According to rev-vdW-DF2, the elementary step RhCl(PF3)2* → RhCl(PF3)* + PF3* on Rh(111) at an Cl precoverage of 6.4 nm⁻² (supercell area of 1.57 nm²) (remark: the saddle has no imaginary mode on a rigid slab; the saddle is mainly another motion than the bond's breaking) has a rhodium-phosphorus distance in the activated complex (bond being broken) of 3.70 Å, a q_ads(TS), net Bader charge of -0.06 e and a zero-point energy correction to the forward activation energy of -0.04 eV.